According to r2SCAN meta-GGA, Cu1 La2 O5 Sr1 [C2/m, monoclinic] has an enthalpy of formation of -2.9 eV per atom.

According to r2SCAN meta-GGA, Fe1 Si3 [P-1, triclinic] has a volume per atom of 14 Å³/atom.

According to HSE06 hybrid DFT, Ir1 Li2 Se5 Te1 [P21/c, monoclinic] has a calculated E_gap of 0.0 eV.

According to r2SCAN+U, Ba1 Hf1 Ni2 O6 [Pmna, orthorhombic] has a volume per atom of 12 Å³/atom.

According to HSE06 hybrid DFT, O7 Si2 Yb2 [C2/m, monoclinic] has a calculated E_gap of 4.8 eV.

According to r2SCAN meta-GGA, CuMg2InTe4 [I-42m] has a calculated E_gap of 1.2 eV.

At the r2SCAN+U+rVV10 level, Fe1 O6 Sb2 Sc1 [P-1, triclinic] shows a density of 5.00 g/cc and an energy relative to competing phases of 67 meV atom⁻¹.

According to HSE06 hybrid DFT, Ba2 O8 Tc3 [Cmmm, orthorhombic] has a calculated direct gap Eg^dir of 2.14 eV, a density of 7.10 g/cc and an energy relative to competing phases of 66 meV atom⁻¹.

According to r2SCAN meta-GGA, Gd2 O5 Zr1 [Cmcm, orthorhombic] has a largest local moment of 6.83 Bohr magnetons, a saturation magnetisation μ_0M_s of 0.00 T and an energy advantage of parallel spin alignment over the best alternative arrangement of -4 meV per magnetic atom.

According to r2SCAN+rVV10, V3AlBi [R3m] (no spin) has an enthalpy of formation of -0.1 eV per atom.

At the r2SCAN meta-GGA level, Ag2Cd5SnO8 [I4/mmm] shows a compression modulus of 135 GPa.

At the r2SCAN+U+rVV10 level, F7 Fe1 Se1 [C2, monoclinic] shows an enthalpy of formation of -2.2 eV per atom.

At the HSE06 hybrid DFT level, O8 Pb5 Sn1 [P2/m, monoclinic] shows a calculated E_gap of 2.4 eV.

At the r2SCAN meta-GGA level, Al1 N5 Zr3 [P21/m, monoclinic] shows a magnetization M of 0.0 μ_B/atom.

At the r2SCAN+U level, SrBiMnFeO6 [R3] shows an enthalpy of formation of -2.0 eV per atom.

At the r2SCAN meta-GGA level, Ag2 O3 Si1 [P212121, orthorhombic] shows a magnetization M of 0.0 μ_B/atom.